{"formula": "monoclinic PtAg2I5", "sg": "Cm, No. 8", "xc": "r2SCAN+rVV10", "DOS at the Fermi level [per eV per atom]": 0.13}
{"formula": "orthorhombic Ni4Nb3Ge4", "sg": "Immm, No. 71", "xc": "DFT-r2SCAN", "principal EFG component V_zz at the Ni site [×10²¹ V/m²]": 1.63, "asymmetry parameter η of the Ni EFG tensor": 0.40, "unsigned quadrupole coupling constant (QCC) of Ni [MHz]": 6.37, "highest pure quadrupole resonance frequency of nickel [MHz]": 3.27}
{"formula": "rhombohedral MnW3P6O24", "sg": "R3, No. 146", "xc": "r2SCAN+U shifted to the HSE06 gap", "refractive index in the long-wavelength limit": 2.00, "ε_inf": 4.01, "RI at 589 nm": 1.58, "static electronic birefringence": 0.022, "Δn at 589 nm": 0.094, "photon energy at which the direct absorption coefficient reaches 1 μm⁻¹ [eV]": 1.32}
{"formula": "monoclinic CoZr2Si2", "sg": "C2/m, No. 12", "xc": "DFT-r2SCAN", "Zr 4d projected DOS at the Fermi level (states/eV per Zr atom)": 0.52, "Co 3d projected DOS at the Fermi level (states/eV per Co atom)": 0.51, "Si 3p projected DOS at the Fermi level (states/eV per Si atom)": 0.10}
{"formula": "Ba3Ag4Ge2", "sg": "C2/m", "xc": "DFT-r2SCAN", "unscreened Drude plasma energy [eV]": 2.42, "minimum unscreened ħω_p over polarizations [eV]": 0.92, "lowest plasmon energy [eV]": 7.88, "LSPR quality factor −ε′/ε″ (λ = 633 nm)": 0.47, "solar-weighted absorptance of an optically thick sample [%]": 48, "visible light transmittance of a 10 nm film [%]": 44}
{"formula": "Sr2BiS4", "sg": "Pbam", "xc": "r2SCAN+rVV10", "spectral width of the indefinite-permittivity range [eV]": 0.00, "mean interband ε″ (800–2500 nm)": 5.0}
{"formula": "CuInCr4S8", "sg": "F-43m", "xc": "r2SCAN shifted to the HSE06 gap", "coefficient of direct absorption for 589 nm light [per μm]": 2.7, "photovoltaic efficiency limit of a 0.5 μm film from direct optical transitions [%]": 24.9}
{"formula": "monoclinic C5H11GdO8", "sg": "P2_1/m, No. 11", "xc": "r2SCAN+rVV10", "∂E_g/∂p [meV/GPa]": 67.2, "calculated hydrostatic deformation potential of the gap (dE_g/dlnV) [eV]": -1.39, "calculated dE_g^dir/d ln V [eV]": -1.28, "d ln M/d ln V": 0.00, "inverse volume compressibility [GPa]": 20.7}